Calculated properties

r2SCAN predicts that Fe6Cr2MoMn3 (Immm) (remark: doubtful) has an alloy formation enthalpy from the Fm-3m parent compounds Fe2CrMn and Fe2MoMn of 3.781 meV atom⁻¹, a Poisson's ratio (Hill) of 0.347, a polycrystalline longitudinal sound velocity of 4.410 km s⁻¹, a transverse sound velocity vt of the polycrystalline aggregate of 2.137 km s⁻¹ and an elastic-constant Debye temperature TD of 308.6 K.